According to r²SCAN+rVV10, the band of the Si-O stretch of O bonded to Al and Si (mixed with the Al-O stretch of O bonded to Al and Si; one mode per cell) at the reacting site after the step O-SiMe3* + AlCl3 → O-AlCl2* + SiMe3Cl (earlier: SiMe3(NMe2) binds at O-H and loses NMe2 as HNMe2) on α-cristobalite SiO2(101) slab bearing 4.9 single silanols (≡Si-OH) per square nanometer of surface (cell covering 1.6 square nanometres) (remark: such values missed their lab check in r2SCAN+rVV10; the product may have lower forms) has a harmonic frequency ω of 1127 cm-1 and a harmonic wavenumber with deuterium substituted for hydrogen of 1128 cm-1. According to r2SCAN, a fluorine dopant on a tellurium site in zinc-blende cadmium telluride (space group No. 216) (charge +1, C2v symmetry, local vibrational mode: the 2nd highest of 2) has a harmonic frequency ω of 208 cm-1 and a vibrational wavenumber in the harmonic approximation using a cell with 64 sites and a single k point of 211 cm-1. At the rev-vdW-DF2 level, the band of the bend of OH bonded to Ga and In (the highest in wavenumber of 4 such; one mode per cell) at the reacting site before the step O-H* + O-AlCl2* → (O)2AlCl* + HCl (earlier: AlCl3 monomer binds at O-H and loses Cl as HCl) on a-InGaZnO4 surface at a coverage of 6.9 OH/nm² (cell covering 1.2 square nanometres) (remark: such values missed their lab check in r2SCAN+rVV10; one small patch, and a learned potential made the glass; other bonds also changed, which the equation doesn't show) shows a harmonic frequency ω of 1073 cm-1. At the rev-vdW-DF2 level, the band of the O-H stretch of weakly hydrogen-bonded OH bonded to Si (one mode per cell) at the reacting site after the step O-H* + Hf(NMe2)4 → O-Hf(NMe2)3* + HNMe2 on OH-terminated 4H-SiC(0001) (one OH per surface Si atom) (cell covering 1.0 square nanometres) (remark: an idealized termination; the product may have lower forms) shows a harmonic frequency ω of 3574 cm-1. According to rev-vdW-DF2, the band of the Al-O stretch of OH bonded to two Al (one mode per cell) at the reacting site after the step O-SiMe3* + AlMe3 → O-AlMe2* + SiMe4 (earlier: SiMe3(NMe2) binds at O-H and loses NMe2 as HNMe2) on OH-terminated α-Al2O3(0001) with 15.3 bridging OH nm⁻² (cell covering 1.4 square nanometres) (remark: such values missed their lab check in r2SCAN+rVV10; the product may have lower forms; less sure, as it couples to atoms that were held) has a harmonic frequency ω of 663 cm-1. At the r²SCAN+rVV10 level, the band of the Ge-S stretch of SH bonded to Ge (mixed with the Ge-S stretch of S bonded to Ge and Si; 2 modes per cell) at the reacting site after the step S-H* + SiMe3(NMe2) → S-SiMe3* + HNMe2 on Ge(100)-(2×1), with one SH and one H on each dimer, and every SH on the same side of the row (1.3 nm² cell) (remark: the product may have lower forms) shows an intensity-weighted ⟨ν̃_harm⟩ of 374 cm-1 and a harmonic wavenumber with deuterium substituted for hydrogen of 369 cm-1. At the r²SCAN+rVV10 level, a gain peak (mostly the symmetric C-H stretch of CH2 bonded to two C) in the infrared difference spectrum (after less before, reacting groups only, field normal to the surface, 20 cm-1 line width) of the step O-H* + Si(nPr)Cl3 → O-Si(nPr)Cl2* + HCl on hydroxylated (-111) face of monoclinic-phase HfO2 with singly coordinated OH at 2.3 nm⁻² and bridging OH at 2.3 nm⁻² (cell covering 1.3 square nanometres) (remark: such values missed their lab check in r2SCAN+rVV10; the product may have lower forms) shows a harmonic frequency ω of 3011 cm-1. According to PBEsol, the band of the Si-H stretch of SiH bonded to three Si (the lower in wavenumber of 2 such; one mode per cell) at the reacting site after the step Si-H* + Hf(NEt2)4 → Si-Hf(NEt2)3* + HNEt2 on Si(100)-(2×1):H with one H bonded to each Si of every dimer (cell covering 1.2 square nanometres) (remark: the product may have lower forms) has a harmonic frequency ω of 2067 cm-1. According to HSE06 at r²SCAN's lattice, an aluminum dopant on a zinc site adjacent to a missing zinc atom in zinc-blende ZnSe (space group No. 216) (charge -1, Cs symmetry, local vibrational mode: the highest of 3, mainly a stretch of Se-Al) has a vibrational wavenumber in the harmonic approximation using a cell with 64 sites and a single k point of 389 cm-1. According to r²SCAN+rVV10, the band of the C-H stretch of CH2 bonded to two Mo and O (the lower in wavenumber of 2 such; one mode per cell) at the reacting site after the step OMe* → H2C=O* + H* (earlier: OMe is adsorbed alone) on Mo(110) (clean) (cell covering 1.1 square nanometres) (remark: such values missed their lab check in r2SCAN+rVV10; the product may have lower forms) has a harmonic frequency ω of 2491 cm-1, a Morse-corrected vibrational frequency of 2354 cm-1 and a harmonic wavenumber with deuterium substituted for hydrogen of 1819 cm-1. According to HSE06 at r²SCAN's lattice, a beryllium dopant on a gallium site adjacent to an interstitial fluorine atom in α-gallium(III) nitride (charge -1, Cs symmetry, local vibrational mode: the 2nd highest of 7) (remark: may lie within the host's longitudinal optical band) has a harmonic frequency ω of 782 cm-1. At the RPBE at r²SCAN's lattice level, a sodium dopant on a calcium site adjacent to a fluorine self-interstitial in CaF2 (calcium fluoride) (space group No. 225) (charge 0, Cs symmetry, local vibrational mode: the highest of 3, an asymmetric F-F-F stretch) (remark: the structure may be metastable in r2SCAN; the structure changed as it relaxed) shows a vibrational wavenumber in the harmonic approximation using a cell with 72 sites and a single k point of 602 cm-1.